DFT results

LiF(100), ligand transfer F* + HBr → Br* + HF, which hands Br to a top Li atom (originally bonded to 5 F), 1.18 nm² cell by r2SCAN+rVV10 (remark: the saddle may be that of another motion) → Bader charge of the reacting Li at the TS 0.91 e, Bader charge of the reacting F at the TS -0.80 e, Bader charge of the reacting H at the TS 0.66 e, Bader charge of the reacting Br at the TS -0.77 e